Calculated properties

AgIn2AsS2 (space group I-4m2) / mBEEF / ΔE<sub>f</sub> -0.44 eV per atom
barium calcium silver arsenide BaCaAg<sub>2</sub>As<sub>2</sub> (space group P-3m1), +1.5% uniaxial deformation along [11-20] / DFT (PBEsol) / atomic volume 24.2 Å³ per atom
lithium niobium ruthenium silicide LiNbRuSi (space group F-43m) / PET-OMat-S+D3(BJ) (machine-learned potential) / bulk elastic modulus 191 GPa
Fe-Ni compound FeNi<sub>5</sub> (space group P4/mmm) / hybrid DFT (HSE06) / total magnetic moment per atom 1.12 μ_B/atom
Ba-Zn-Cd compound Ba<sub>5</sub>ZnCd<sub>5</sub> (space group Amm2), +1% (001) biaxial strain / hybrid DFT (HSE06) / calculated energy band gap 0.00 eV
Ti-Cu-Al compound TiCu<sub>3</sub>Al (space group Cmcm) / DFT (PBEsol) / electronic density of states near the Fermi level (within about 0.2 eV) 0.443 states/eV per atom / Hill shear modulus 60.16 GPa / Hill-averaged Young's modulus 159.4 GPa / polycrystalline Poisson's ratio ν (Hill average) 0.325 / aggregate compressional wave velocity V<sub>P</sub> 5.810 km/s / isotropic aggregate V<sub>S</sub> 2.959 km/s
gold copper gallium sulfide AuCu<sub>2</sub>GaS<sub>4</sub> (space group I-42m) / PET-OMat-S (machine-learned potential) / bulk elastic modulus 76 GPa
zinc sulfide ZnS (space group P6<sub>3</sub>mc), +2.25% uniaxial deformation along [1-100] / DFT (r2SCAN) / average lateral strain -0.642 %
Ba1 Cl5 I1 Li1 Sb1 (space group P1) / SCAN (remark: doubtful: it includes the strain energy of another functional's geometry) / ΔE<sub>f</sub> -1.75 eV per atom
Fe-Pd compound Fe<sub>2</sub>Pd<sub>5</sub> (space group C2/c), -2.4% uniaxial deformation along [010] / DFT (PBEsol) / atomic volume 13.8 Å³ per atom
potassium tin sulfide KSnS<sub>2</sub> (space group R-3m) / DFT (r2SCAN) / Debye temperature from elastic constants 238.8 K
Nb-V compound Nb<sub>6</sub>V (space group R-3) / DFT (r2SCAN) / a 12.20 Å / lattice constant c 2.829 Å / density 8.317 g/cm³ / avg. NN distance r<sub>NN</sub> 2.779 Å / shortest bond length from Nb to its first coordination sphere 2.779 Å / first-shell Nb bond distance (max.) 3.324 Å
Cd1 Hg3 S1 Te3 (space group Amm2) / DFT (PBEsol) / ΔE<sub>f</sub> -0.18 eV per atom
V-Ru-Fe compound V<sub>5</sub>Ru<sub>2</sub>Fe (space group I4/mmm) / DFT (r2SCAN) / electronic density of states near the Fermi level (within about 0.2 eV) 0.728 states/eV per atom
Ca3SeTe2 (space group P-3m1) / hybrid DFT (HSE06) / calculated energy band gap 2.32 eV
Se3 Sn4 Te1, two-dimensional structure, strained +1.5% along both in-plane axes / DFT (PBEsol) (remark: doubtful) / reciprocal of the direction-averaged inverse hole effective mass 0.100 m₀
C1 Te2 (space group Cmce) / vdW-DF-C09 / atomic volume 31.3 Å³ per atom
Ba2 S6 Sn1 Te1 (space group Pmn2<sub>1</sub>) / LAK (remark: doubtful: it includes the strain energy of another functional's geometry) / ΔE<sub>f</sub> -1.13 eV per atom
CoNi3Mn2 (space group P3m1) / N12 / total magnetic moment per atom 0.49 μ_B/atom
Fe3Co4Si2 (space group P-3m1) / EV93 / electronic density of states near the Fermi level (within about 0.2 eV) 0.466 states/eV per atom / spin polarisation near the Fermi level -11.16 % / largest local spin magnetic moment μ<sub>spin</sub> 2.787 Bohr magnetons
strontium palladium hydride Sr<sub>2</sub>PdH<sub>4</sub> (space group I4/mmm), at the lattice parameters of Ca<sub>2</sub>PdH<sub>4</sub> / DFT (PBEsol) / bulk elastic modulus 86 GPa
lead tin zinc telluride PbSn<sub>2</sub>ZnTe<sub>4</sub> (space group Pmm2), 1 GPa / DFT (PBEsol) / atomic volume 29.1 Å³ per atom
magnesium sulfide MgS (space group F-43m) / HISS / calculated energy band gap 5.09 eV
As1 Ga3 In3 Sb5 (space group Pm) / PET-MAD-S 1.6 (machine-learned potential) / ΔE<sub>f</sub> -0.16 eV per atom